Computed values

- Fe2InO4 (P1): r2SCAN+U net magnetic moment μ 0.00 μ_B/atom
- BaLaTi2O6 (Fm-3m): r2SCAN (remark: the magnetic order is undecided) net magnetic moment μ 0.03 μ_B/atom
- Fe1 Sc1 Si1 (#62): PBEsol net magnetic moment μ 0.00 μ_B/atom
- Li1 Lu1 Mo2 O8 (#82): r2SCANh net magnetic moment μ 0.00 μ_B/atom
- Pb2TiTcO6 (Pc): r2SCAN+U net magnetic moment μ 0.00 μ_B/atom
- Ba2 Cu1 O4 Pd1 (#51): r2SCAN net magnetic moment μ 0.00 μ_B/atom
- Ca1 F8 Li1 Pa1 (#82): r2SCAN net magnetic moment μ 0.00 μ_B/atom
- La2Ni5B4 (C2/m): r2SCAN net magnetic moment μ 0.00 μ_B/atom
- Co1 Cr2 Se4 (#227): r2SCAN net magnetic moment μ 0.43 μ_B/atom
- Ba1 Li1 O4 V1 (#82): r2SCAN+rVV10 net magnetic moment μ 0.00 μ_B/atom
- Cr2 Cs3 Te6 Tl3 (#189): r2SCAN net magnetic moment μ 0.00 μ_B/atom
- SiP2O7 (P63/m): PBE net magnetic moment μ 0.00 μ_B/atom